Computed values

We ran r2SCAN on Y2Zn6Sn3 in P-62m and found that its imaginary part of the interband dielectric function at 3 eV is 19 and its imaginary part of the interband dielectric function at 5 eV is 7.0.